Compound & Case & Method & Remark & Binding energy E$_b$ of the oxygen 1s level with respect to the vacuum level of the surface without adsorbates (calibrated to one measured line) [eV] & O 1s binding energy shift relative to the substrate peak [eV] & Initial-state component of the O 1s binding energy shift with respect to the substrate line [eV] & O 1s XPS shift due to final-state effects, measured from the substrate's own peak [eV] \\
\hline
SiO$_2$(101) (α-cristobalite, single SiOH: 4.9 nm⁻²) & surface O atom (bonded to H and Si, and to Ga of the adsorbate; donating an H bond to O; level with the adsorbate-free surface's top heavy atom) beside intact adsorbed GaF3, adsorbate coverage of 0.61 per nm² & r2SCAN ΔSCF on r2SCAN+rVV10 geometries & its lab check passed, but had no case like this & 540.21 & 2.24 & 1.96 & 0.28 \\